Computed values

compound & symmetry & functional & result \\
\hline
cubic francium chromium fluoride Fr₃CrF₆ & Fm-3m & r2SCAN+U shifted to the HSE06 gap & onset of direct absorption at 10 per μm 8.00 eV; direct absorption at 589 nm 0.00 per μm; efficiency of an ideal solar cell 0.5 μm thick by direct absorption 0.0 % \\
Hf4ZrRh5 & P4/mmm & r2SCAN meta-GGA & resistivity times mean free path along worst axis 25.1 ×10⁻¹⁶ Ω m² \\
monoclinic intermetallic Ca₂Ag₂Au & C2/m & r2SCAN meta-GGA & electrons per atom (filled shells, Ag 4d) 9.9; band centre from the Fermi level (filled shells, Ag 4d) -5.00 eV; electrons per atom (filled shells, Au 5d) 9.8; band centre from the Fermi level (filled shells, Au 5d) -4.78 eV \\
hexagonal barium arsenide Ba₇As₃ & P6₃mc & r2SCAN+rVV10 & volume 42.2 Å³/atom \\
rhombohedral rubidium lanthanum selenide RbLaSe₂ & R-3m & r2SCAN+rVV10 & mean Bader charge (Rb) 0.79 e; mean Bader charge (La) 1.86 e; mean Bader charge (Se) -1.33 e \\
tetragonal intermetallic Sc₄Au₅Zn & P4/mmm & r2SCAN meta-GGA & volume 18.6 Å³/atom \\
rhombohedral C₈H₁₂FeK₂N₁₂ & R-3 & r2SCAN+rVV10 & distance to the next valence band 0.00 eV \\
Ca4Al3Sn & Pmm2 & r2SCAN meta-GGA & elastic constant (C11) 96.2 GPa; elastic constant (C12) 19.9 GPa; elastic constant (C13) 18.0 GPa; elastic constant (C22) 51.7 GPa; elastic constant (C23) 27.3 GPa; elastic constant (C33) 75.7 GPa \\
huntite CaMg₃(CO₃)₄ & - & GW (G₀W₀@r2SCAN) & calculated least direct gap 9.05 eV; quasiparticle weight at valence top 0.81; quasiparticle weight at conduction bottom 0.84 \\
La5Ni2Te & I4/mcm & r2SCAN meta-GGA & states at the Fermi level 0.90 per eV per atom \\
LiGaSi2O6 & P21/c & r2SCAN meta-GGA & electron density of states mass 0.46 m_e; effective density of conduction states at 300 K 7.8e+18 per cm³; distance to the next conduction band 1.76 eV; hole mass 7.2 m_e; hole density of states mass 12 m_e; effective density of valence states at 300 K 1e+21 per cm³ \\
triclinic zinc titanium oxide ZnTiO₃ & P-1 & r2SCAN meta-GGA & gap slope with pressure -9.8 meV/GPa; calculated gap slope with log volume 0.56 eV; calculated least direct gap slope with log volume 0.40 eV; hydrostatic bulk modulus 56.9 GPa \\
Ca2MgGe2O7 & P-421m & r2SCAN meta-GGA & field gradient Vzz (Ca) -3.34 ×10²¹ V/m²; field gradient's asymmetry (Ca) 0.42; quadrupole coupling size (Ca) 3.29 MHz; highest NQR line (Ca) 0.693 MHz; field gradient Vzz (Mg) -0.065 ×10²¹ V/m²; field gradient's asymmetry (Mg) 0.00 \\
rhombohedral sodium bismuth iron oxide NaBi₂FeO₆ & R3 & r2SCAN+U & hole mass (in the ab plane) 2.4 m_e; hole mass (along c) 1.7 m_e \\
monoclinic rubidium potassium thallium bromide Rb₃K₂TlBr₆ & C2/m & r2SCAN+rVV10 & electrons per atom (filled shells, Rb 4p) 6.0; band centre from the valence band top (filled shells, Rb 4p) -9.41 eV; electrons per atom (filled shells, K 3p) 6.0; band centre from the valence band top (filled shells, K 3p) -12.09 eV; electrons per atom (filled shells, Tl 6s) 2.0; band centre from the valence band top (filled shells, Tl 6s) -3.18 eV \\
monoclinic C₁₀H₁₅N₅O₄ & P2₁ & r2SCAN+rVV10 & electron density of states mass 2.9 m_e; effective density of conduction states at 300 K 1.3e+20 per cm³; distance to the next conduction band 0.20 eV; hole mass 5.7 m_e; hole density of states mass 4.4 m_e; effective density of valence states at 300 K 2.4e+20 per cm³ \\